Computed values

When CoCs2I5 (I4mm) is calculated with r²SCAN+U+rVV10 shifted to the HSE06 gap, the n(E ⊥ c) at 589 nm is 1.80 and the c-axis refractive index at 589 nm is 1.82.
When C16H11MnN4O3 (P-1) is calculated with r²SCAN+rVV10 shifted to the HSE06 gap, the n(589 nm) at 40° from c is 1.78, the 589 nm refractive index along an indicatrix axis inclined at 23° to a is 1.99 and the refractive index at 589 nm in a direction 49° from the b axis is 2.09.
We ran r²SCAN+rVV10 shifted to the HSE06 gap on AcKPo2 (R-3m) and found that its n(E ⊥ c) at 589 nm is 2.97 and its c-axis refractive index at 589 nm is 2.69.
We ran r²SCAN+U+rVV10 shifted to the HSE06 gap on NiPd(NH3)4(C2O4)2·4H2O (I222) and found that its na(589 nm) is 1.56, its real part of the refractive index for E ∥ b at 589 nm is 1.53 and its c-axis refractive index at 589 nm is 1.71.
We ran r²SCAN+rVV10 shifted to the HSE06 gap on Tm2HoCs3Se6 (C2/m) and found that its RI (λ = 589 nm, ⊥ ab plane) is 2.36, its real part of the refractive index for E ∥ b at 589 nm is 2.45 and its na(589 nm) is 2.45.
We ran r²SCAN shifted to the HSE06 gap with spin–orbit coupling on RbNaTeBr6 (P312) and found that its n(E ⊥ c) at 589 nm is 2.24 and its c-axis refractive index at 589 nm is 2.23.
We ran r²SCAN+rVV10 shifted to the HSE06 gap on ZnCd4Se5 (R3m) and found that its n(E ⊥ c) at 589 nm is 2.69 and its c-axis refractive index at 589 nm is 2.74.
When LaKTeSe (R3m) is calculated with r²SCAN+rVV10 shifted to the HSE06 gap, the n(E ⊥ c) at 589 nm is 2.65 and the c-axis refractive index at 589 nm is 2.42.
We ran r²SCAN+rVV10 shifted to the HSE06 gap on C14H10CoN6O4 (Cc) and found that its 589 nm refractive index along an indicatrix axis inclined at 19° to a is 1.65, its real part of the refractive index for E ∥ b at 589 nm is 1.68 and its n(589 nm) at 38° from c is 1.78.
When IrRbSbO6 (P312) is calculated with r²SCAN shifted to the HSE06 gap, the n(E ⊥ c) at 589 nm is 2.80 and the c-axis refractive index at 589 nm is 2.08.
We ran r²SCAN+rVV10 shifted to the HSE06 gap on Al2Cs4S5 (P-1) and found that its refractive index at 589 nm in a direction 38° from the b axis is 1.95, its 589 nm refractive index along an indicatrix axis inclined at 29° to a is 1.97 and its n(589 nm) at 39° from c is 2.01.
When Tl2CuPa2S6 (C2/m) is calculated with r²SCAN+rVV10 shifted to the HSE06 gap, the 589 nm refractive index along an indicatrix axis inclined at 24° to a is 2.72, the refractive index at 589 nm nearly normal to the ab plane is 2.85 and the refractive index at 589 nm in a direction 26° from the b axis is 3.23.